Ce3TiO7 (#63) by r2SCAN+U => magnetic moment 0.2 μB per atom
CsNpVBr6 (#149) by r2SCAN+U+rVV10 => magnetic moment 0.0 μB per atom
CrNi15Sb4 (#123) by r²SCAN => magnetic moment 0.2 μB per atom
AgMn(SeO4)2 (#12) by r²SCAN => magnetic moment 0.0 μB per atom
CsUF5 (Imma) by r2SCAN+U => magnetic moment 0.0 μB per atom
CaPuO2Br (#11) by r2SCAN+U => magnetic moment 0.0 μB per atom
CrSnF4 (#15) by r2SCAN+U => magnetic moment 0.0 μB per atom
Fe2Ir (#12) by r²SCAN => magnetic moment 2.2 μB per atom